## CsTiSSe [#25]
r²SCAN results
calculated energy gap: 0.00 eV

## Na$_3$BiO$_4$ [#65], -2.4% biaxial strain in the (001) plane
GGA-PBE results
remark: doubtful: the result may have an error that comes from the set-up or the analysis; without LO-TO splitting
highest optical phonon frequency at Γ: 537 cm-1

## Mg2HgSeTe2 [I-4m2], on the lattice of Cd2HgSeTe2
HSE03 results
calculated energy gap: 1.31 eV

## CsPbIClBr [#47]
GGA-PBEsol results
orientationally averaged effective hole mass (harmonic average): 0.140 m₀
G$_{VRH}$: 8.65 GPa
Hill-averaged Young's modulus: 22.82 GPa
Poisson's ratio ν$_H$ in the Hill approximation: 0.320
longitudinal wave speed c$_L$ in a polycrystal: 2.651 km s⁻¹

## ordered In$_{0.5}$Ga$_{0.25}$Al$_{0.25}$P [#8]
GGA-PBEsol results
minimum optical phonon frequency ω$_{min}$ at the Γ point (imaginary modes negative): 56.20 cm-1

## MoWO5 [Cmmm]
GGA-PBEsol results
average volume per atom: 17.6 A^3/atom

## LiSbSe$_2$ [#8]
GGA-PBE results
remark: doubtful: it includes the strain energy of another functional's geometry
formation energy from the elements: -0.62 eV/atom

## AgBiO2 [R-3m]
GGA-PBE results
remark: doubtful: it includes the strain energy of another functional's geometry
structural energy difference relative to the P4mm form: -179.5 meV per atom

## W3Mo2 [Fmmm]
GGA-PBE results
average volume per atom: 16.1 A^3/atom

## NbSiC$_2$ [#115]
GGA-PBE results
electronic DOS in a window of about ±0.2 eV centered on the Fermi energy: 0.653 states/eV per atom
⟨v$_F$⟩: 3.452 10⁵ m/s
G$_{VRH}$: 47.07 GPa
Hill-averaged Young's modulus: 130.3 GPa
C11: 324.5 GPa
C12: 82.57 GPa

## Rb$_4$HCl$_3$ [#123], -1% biaxial strain in the (100) plane
GGA-PBEsol results
total (electronic + ionic) dielectric constant: 8.9

## Nb2AsP3 [Cm], -0.75% uniaxial strain along [001]
GGA-PBE results
strain energy per atom: 0.732 meV per atom
uniaxial tensile stress (negative in compression): -1.872 GPa

## wurtzite GaN [P63mc]
GGA-PBEsol results
calculated energy gap: 1.58 eV
measured: band gap 3.5 eV (hexagonal, 0 K)

## ordered SnTe$_{0.5}$S$_{0.5}$ [#123]
PET-OMat-S (machine-learned potential) results
G$_{VRH}$: 20.60 GPa
Hill-averaged Young's modulus: 53.78 GPa
C11: 73.79 GPa
C12: 52.36 GPa
C13: 12.23 GPa
C33: 112.8 GPa

## TiOs$_2$ [#194]
GGA-PBEsol results
electronic DOS in a window of about ±0.4 eV centered on the Fermi energy: 0.993 states/eV per atom

## ordered Sc$_{0.5}$In$_{0.25}$Al$_{0.25}$N [#47], -0.75% biaxial strain in the (001) plane
r2SCAN0 results
calculated energy gap: 3.01 eV